DFT results

a-InGaZnO$_{4}$, Zn atom (bonded to 4 O; 3.79 Å from the defect) at interstitial H (charge +1; as a hydroxyl; nearest metals Zn at 2.4 Å, Zn at 2.5 Å, Zn at 2.5 Å, In at 2.7 Å and Ga at 2.9 Å)
functional: r²SCAN
remark: such values missed their lab check; a learned potential made the glass; the sign means little, as η is near 1
QCC C_Q for Zn-67: 24.0 MHz
η$_{Q}$: 0.94